Calculated properties

Q: What does r²SCAN+rVV10 give for the reaction N-H* + VOCl3 → N-VOCl2* + HCl (first ligand exchange) on β-Si3N4(0001) with 6.0 NH2 and 6.0 NH per nm² (1.50 nm² cell) (remark: this method missed its lab check on barriers)?
A: The activation energy from the adsorbed state is 0.48 eV, the relative energy of the transition state (zero = separated reactants) is -0.55 eV, the reverse reaction barrier relative to the adsorbed product state is 0.37 eV and the maximum uphill energy along the full pathway through desorption, from any state to any later one is 0.66 eV.